First-principles data

## substitutional Br at the Nb site 4.1 Å below the Si-terminated NbSi2(10-12) surface, Br shifts off the site during geometry optimization
RPBE on rescaled rev-vdW-DF2 geometries results
remark: the same calculation in rev-vdW-DF2 missed its lab check on pure metals; a host atom moved far off its site
substitutional formation energy E_f (μ_Br from gaseous HBr minus 1/2 H2, μ_Nb from bulk solid Nb): 6.27 eV

## crystalline InGaZnO4 (R3m) at a substitutional F doping level of 3.1×10²¹/cm³ (O-site fraction 6.25%), crystal with Ga and Zn in separate layers, periodic array of neutral dopants, site beside 1 Ga and 3 Zn, at the undoped r2SCAN lattice, site symmetry 3m, no spin-orbit coupling
r2SCAN results
remark: not checked against measurements; another form is close in energy, and other methods may prefer it
free electrons per dopant: 1